First-principles data

At the r2SCAN-D4//ωB97X-D3(BJ) level, the gas-phase ligand exchange MoF6 + AlH(CH3)2 → MoHF5 + Al(CH3)2F (remark: not checked against measurements) shows a reaction enthalpy ΔHr (298 K) of -57.8 kJ mol⁻¹.
At the RPBE level, Ta3B2 in P4/mbm, #127 (remark: not checked against measurements) shows a combined area of the spin-up and spin-down Fermi surfaces of 20.1 Å⁻², an average carrier speed at the Fermi level of 6.50 ×10⁵ m/s and a N(EF) of 0.267 states/(eV atom).
At the r2SCAN+rVV10 level, the reaction Ru(tmm)(CO)3 → Ru(tmm)(CO)2* + CO* (Ru(tmm)(CO)3 = tricarbonyl(trimethylenemethane)ruthenium) at a full inhibitor layer of thiophene (bound by thiophene → C4H4S*; 2.5 per nm²) on pristine Ru(0001) (1.57 nm² supercell) (remark: an unconfirmed saddle) shows a shorter reacting Ru-C distance at the transition state of 2.44 Å, a longer forming-or-breaking Ru-C distance at the TS of 2.58 Å and a reacting Ru···Ru separation at the saddle point of 4.00 Å.
According to LAK on r2SCAN geometries, an In atom (neighbours O at 2.04, 2.05, 2.05, 2.24 and 2.51 Å; nearest metal Ga at 3.22 Å; 2.28 Å from the defect) at an O vacancy (charge +2; the missing O was bonded to 3 In and 1 Zn; nearest metals In at 2.3 Å, In at 2.7 Å, Zn at 2.7 Å, In at 2.8 Å and In at 3.4 Å) in amorphous In-Ga-Zn-O (In:Ga:Zn = 5:1:3) (remark: such values missed their lab check, which had only other elements; a learned potential made the glass; includes a lasting rearrangement of the glass) has a ¹¹⁵In NMR quadrupolar coupling parameter C_Q of 356 MHz and a η (EFG) of 0.60.
According to transition-state theory on optB88-vdW//r2SCAN+rVV10 (no better than guessing on published processes), the initial uptake of (diisopropylamino)silane after the inhibitor aniline (100 Pa; a full layer wherever it stays) on clean Cu(111) vs. SiOCH modelled as methylated a-SiO2 with 2.8 Si-CH3/nm² and 1.4 OH/nm² (precursor pressure of 10 Pa) (remark: r2SCAN+rVV10 missed its lab check on sticking probabilities; first steps on ideal surfaces, not a film's selectivity; one patch of a glass that a learned potential made; the slab may have a lower form; this approach missed its lab check on selectivity; uptake on Cu(111) is rough; uptake on SiOCH is rough) has a log10 of the uptake selectivity for Cu(111) over SiOCH (ratio of rates) at 150 °C of 0.7, a log10 of the uptake selectivity for Cu(111) over SiOCH (ratio of rates) at 250 °C of 1.8 and a log10 of the uptake selectivity for Cu(111) over SiOCH (ratio of rates) at 350 °C of 2.6.
At the LAK on r2SCAN geometries level, 3C-SiC (space group F-43m) with 0.926% of the Si atoms replaced by N (4.5×10²⁰ cm⁻³) (neutral dopant in a 3m configuration, repeated periodically, cell clamped at the dopant-free r2SCAN lattice, SO coupling ignored) (remark: not checked against measurements; one dopant per cell can't show mixed charge states) shows a number of itinerant carriers in the host bands per dopant of 0.00.
According to DLPNO-CCSD(T)/CBS//B3LYP-D4 plus ωB97M-V/SMD solvation, the aqueous cleavage of the Si-Si bond of Si(SiH3)(OH)F-SiH3 (a cluster model of silicon) by F⁻ (3 further explicit waters, etchant at 1 mol/L, associative path) (remark: this method missed its lab check; the change with temperature is unreliable) has a per-bond log10 TST rate (rate in s⁻¹) for 1 M etchant at T = 80 °C of 3.5.
At the BEEF-vdW on rev-vdW-DF2 geometries level, an ordered monolayer of the sulfonic acid C4H10O3S (R-SO3H → RSO3* + ½ H2, R = butyl) on clean copper (111) surface (remark: this kind of calculation missed its lab check) shows a molecular areal density of lowest energy per molecule (candidates 3.64, 4.55 and 5.21) of 4.55 molecules/nm².
According to PBEsol, the open step edge parallel to [11-2] between (111) terraces of Rh in Fm-3m, #225 (unreconstructed, monatomic step, from vicinal (354), terrace width 10.7 Å) (remark: the same calculation in r2SCAN+rVV10 missed its lab check) has an E_step per period along the step of 1082 meV and a step formation energy β per unit length of 234.1 meV/Å.
At the LAK level, Li2CdSn in Fm-3m, #225 (relaxed using the r2SCAN functional) (remark: the lattice has imaginary phonons at 295 K in one or more functionals) shows a ballistic conductance per unit area across the (001) plane of 0.522 ×10¹⁵ S/m², a ballistic conductance per unit area across the (110) plane of 0.580 ×10¹⁵ S/m² and a ballistic conductance per unit area across the (111) plane of 0.593 ×10¹⁵ S/m².
At the ωB97M-V/SMD//B3LYP-D4 with no outer waters and a literature proton hydration energy level, the aqueous-phase deprotonation step [PtCl2(H2O)2] → [PtCl2(OH)(H2O)]⁻ + H⁺ (remark: this method missed its lab check; the method's mean absolute error on like measurements is 4.1 log units) shows a −log₁₀ Ka (T = 25 °C) of 3.5 and a ΔG° of reaction at 25 °C of 19.8 kJ mol⁻¹.
According to scalar-relativistic r2SCAN, the isolated neutral H–Fe diatomic system (lowest electronic state found, positive when Fe carries the partial positive charge) has a dipole moment at R = 0.25 Å of 0.27 D, a dipole moment at R = 0.3 Å of 0.36 D, a dipole moment at R = 0.35 Å of 0.45 D, a dipole moment at R = 0.4 Å of 0.55 D, a dipole moment at R = 0.45 Å of 0.64 D and a dipole moment at R = 0.5 Å of 1.08 D.
According to PBEsol ΔSCF on r2SCAN+rVV10 geometries, a Cl atom (bonded to 3 Ir of the surface) of reacted ClF3 (split into Cl (on Ir) and 3 × F (on Ir)) on bare Ir(111) surface (θ = 0.98 nm⁻²) (remark: its lab check passed, but had no case like this; other products may be lower) has an EB(Cl 2p3/2) (EF = 0, calibrated to one experimental line) of 198.91 eV.
According to r²SCAN, an O atom (neighbours Ga at 1.81 Å (which has 3 O), In at 2.12 Å (6 O), Ga at 2.12 Å (5 O); 5.46 Å from the defect) at an O vacancy holding one H (charge 0; as H on metal; the missing O was bonded to 1 In and 3 Zn; nearest metals Zn at 1.9 Å, Zn at 2.2 Å, In at 2.2 Å, Zn at 2.4 Å and Zn at 3.2 Å) in amorphous In-Ga-Zn-O (In:Ga:Zn = 2:1:3) (remark: a learned potential made the glass; it may ionize in a larger cell; this form is never the stable one in HSE06) has a spin-up minus spin-down s-electron count in the atomic PAW sphere of 0.005 electrons and a p-electron spin moment of the atom within its PAW sphere of 0.060 electrons.
At the r2SCAN + T-matrix and Boltzmann transport level, a silicon dopant on a hafnium site (SiHf) in monoclinic HfO2 (isotropic average, 1×10²⁰ cm⁻³ neutral defects, Si displaced from the lattice site after relaxation) (remark: this method missed its lab check; the host's anharmonic force constants fit less well than usual) shows a suppression of the phonon thermal conductivity at 300 K of 26 % and an additional thermal resistivity at 300 K of 26 m K/kW.
According to CCSD(T)//PBE0-D3(BJ), the gas-phase reaction MoCl4 + H2 → MoHCl3 + HCl (remark: not checked against measurements) has a ΔrH(298 K) of 87.8 kJ mol⁻¹.
At the scalar-relativistic LDA level, the isolated neutral Cl–Rb diatomic system (lowest-energy state found, with respect to the isolated atoms) (remark: not checked against measurements) shows a two-body interaction energy at 0.5 Å separation of 1214.0 eV, a two-body interaction energy at 0.6 Å separation of 688.6 eV, a two-body interaction energy at 0.7 Å separation of 428.9 eV, a two-body interaction energy at 0.8 Å separation of 281.6 eV, a two-body interaction energy at 0.9 Å separation of 188.4 eV and a two-body interaction energy at 1 Å separation of 125.8 eV.
At the r2SCAN+rVV10 level, Hf0.5Zr0.5O2:C (Pca2₁, C on 3.12% of cation sites) (stress-free, single Zr16Hf15CO64 special quasirandom structure, collective polarization reversal through the nonpolar tetragonal intermediate) (remark: not checked against measurements; the tetragonal structure is distorted) shows a barrier height for polarization switching of 89.5 meV per formula unit, a total energy change on polarization reversal with the dopant configuration frozen of -0.1 meV per formula unit and a ½ΔP on switching, c-axis component of 51.4 μC/cm2.
According to optB88-vdW//r2SCAN+rVV10, the reaction C2H5S2* + H* → ethanedithiol at a full inhibitor layer of 1,2-ethanedithiol (bound by ethanedithiol + NH2* → C2H5S2* + NH3; 3.4 per nm²) on NH2/NH-terminated amorphous Si3N4 (4.3 NH2/nm², 4.3 NH/nm²) (1.16 nm² supercell) (remark: r2SCAN+rVV10 missed its lab check on layers' densities and losses; its edge-sharing tetrahedra may be unusually reactive; one patch of a glass that a learned potential made; the reference surface relaxed to a lower form; the slab has a lower form) has a reaction energy to the separated products of 3.43 eV.
According to PBE0-D3(BJ), the gas-phase reaction Sn(NEtMe)4 + NH3 → Sn(NH2)(NEtMe)3 + HNEtMe (remark: not checked against measurements; the barrier from the reactants' complex may be much higher) has a single-step enthalpy of the transition state relative to separated reactants at 298 K of 26.5 kJ mol⁻¹ and a single-step activation entropy from isolated reactants at T = 298 K, p = 1 bar of -172 J/(mol K).
According to ωB97M-V//r2SCAN+rVV10, the reaction H* + H* → H2(g) (recombinative desorption) at two neighbouring rebonded atoms at a step's foot (Si-H and Si-H) on H-terminated Si(001)-(2×1) with rebonded SB steps (4.73 nm² surface cell) (remark: r2SCAN+rVV10 missed its lab check on barriers) has an activation barrier of 2.82 eV, an Eb,rev referenced to the adsorbed products of 0.17 eV and an Ea,overall incl. desorption (largest energy increase from any state to a later one) of 2.82 eV.
At the PBEsol level, a (001) TiO2/ZrO2 SL (anatase) (1 and 1 cation planes in turn, stress-free, space group C2, the ideal anatase cell's axes a ≤ b, single domain at 0 K and fixed strain) (remark: the same calculation in r2SCAN+rVV10 missed its lab check; the cell is polar, so this may be a frozen ferroelectric's response) shows an average static permittivity ⟨εs⟩ of 36.4, an out-of-plane static dielectric constant of 27.0, a static relative permittivity along the a axis of 41.0, a total (electronic + ionic) dielectric constant along b of 41.0 and a static dielectric constant along c of 27.3.
At the transition-state theory on optB88-vdW//r2SCAN+rVV10 level, the reaction O-H* + MoO2Cl2 → O-MoO2Cl* + HCl at a full inhibitor layer of chlorotrimethylsilane (bound by SiMe3Cl + H* → SiC3H9* + HCl; 2.7 per nm²) on a-Al2O3 slab with 7.2 surface OH per nm² (at a gas pressure of 10 Pa, in a 1.11 nm² simulation cell) (remark: not checked against measurements; one patch of a glass that a learned potential made; the slab has a lower form; with estimated vibrations) shows a log₁₀ of the net reaction rate per surface site (s⁻¹) at 250 °C, side reactions ignored of -2.3, a log₁₀ of the net reaction rate per surface site (s⁻¹) at 400 °C, side reactions ignored of -2.1 and a log₁₀ of the net reaction rate per surface site (s⁻¹) at 550 °C, side reactions ignored of -1.9.
At the optB88-vdW//rev-vdW-DF2 level, the elementary step Ni(cyclo[CCHCHCHCH])(CH2CHCH2)* → Ni(CH2CHCH2)* + cyclo[CCHCHCHCH]* over NiSi2(111) with Si termination (remark: this method puts whole depositions too far uphill) shows a reaction energy for separately adsorbed reactants and products of -0.47 eV.